Task: estimate the DFT (r2SCAN) result for ErRu2GeC (Cmcm).
Answer: net magnetic moment 0.56 μB per atom

Task: estimate the DFT (PBEsol) result for HfZr2Co9 (R-3m) (+1% isotropic strain within the (0001) plane).
Answer: volume 12.6 Å³ per atom

Task: estimate the DFT (PBEsol) result for MnWC2 (P6_3/mmc).
Answer: density of states within about 0.2 eV of the Fermi level 0.497 states/eV per atom, shear modulus (Hill average) 279.8 GPa, Young's modulus (Hill average) 674.0 GPa, elastic constant C11 688.5 GPa, elastic constant C12 176.5 GPa and elastic constant C13 212.1 GPa

Q: What does DFT (r2SCAN) give for WMoRuCo5 (C2)?
A: The volume is 11.7 Å³ per atom.

Task: estimate the SOGGA result for TiAg2Al (Fm-3m) (remark: without LO-TO splitting).
Answer: highest zone-center phonon frequency 240 cm⁻¹

Task: estimate the r2SCAN+rVV10 result for ordered In0.5Sc0.5N (P3m1).
Answer: mean electron effective mass 0.17 electron masses

Q: What does hybrid DFT (HSE06) give for MoPt3 (Pmmn)?
A: The elastic Debye temperature is 326.3 K.

Q: What does PET-OMat-S (machine-learned potential) give for ZnIn3AsTe4 (P1) (P1 ordered phase, 50% dissimilar pairs)?
A: The volume is 34.0 Å³ per atom.

Task: estimate the DFT (PBEsol) result for Rb2YBiS4 (P2/m).
Answer: bulk modulus 44 GPa

Q: What does DFT (PBEsol) give for NiCo2CuAl4 (R-3m)?
A: The volume is 11.8 Å³ per atom.

Task: estimate the hybrid DFT (HSE06) result for Ag2PbSiO4 (I-4) (under 4 GPa).
Answer: volume 14.0 Å³ per atom

Q: What does PBEsol+DMFT give for CrPt4Zn (P4/mmm) (remark: not the ground state)?
A: The largest lasting moment of a d shell in the paramagnet is 1.427 μB, the largest instantaneous moment of a d shell is 2.484 μB and the mass enhancement of the quasiparticles is 2.005.